First-principles data

PBEsol on HSE06 geometries gives a pair made of a Li-on-Zn substitution and a Zn-on-Ga antisite in InGaZnO4 (IGZO) (P2/m, #10) (Ga and Zn ordered in rows, charge +1, spin 3/2, about C1 symmetry, nucleus: In with 6 O at 2.15 to 2.24 Å, 4.45 Å from the atom with the most spin) (remark: the isotropic part lacks core polarization) an isotropic ¹¹⁵In hyperfine coupling a of -23.9 MHz and an axial ¹¹⁵In hyperfine coupling b (A∥ = a + 2b) of 0.59 MHz. r²SCAN on HSE06 geometries predicts that Al on In's site next to Mo on In's site in bixbyite In2O3 (Ia-3) (charge +1, spin 1, on the In site with 6 O at a mean 2.18 Å and the In site with 6 O at a mean 2.19 Å, about C1 symmetry, nucleus: In with 6 O at 2.13 to 2.28 Å, 3.31 Å from the atom with the most spin) (remark: the isotropic part lacks core polarization) has an isotropic ¹¹⁵In hyperfine coupling a of 113 MHz and an axial ¹¹⁵In hyperfine coupling b (A∥ = a + 2b) of 1.04 MHz. r²SCAN on HSE06 geometries gives a pair made of a substitutional In atom and a substitutional S atom in Si (silicon) (charge 0, spin 1/2, about C3v symmetry, nucleus: In with 3 Si at 2.52 Å and 1 S at 2.69 Å, part of the defect, 3.99 Å from the atom with the most spin) (remark: probably depends on the cell's size; the isotropic part lacks core polarization; in a test radical the isotropic part was over 25% off the all-electron value) an isotropic ¹¹⁵In hyperfine coupling a of 22.3 MHz and an axial ¹¹⁵In hyperfine coupling b (A∥ = a + 2b) of 4.91 MHz.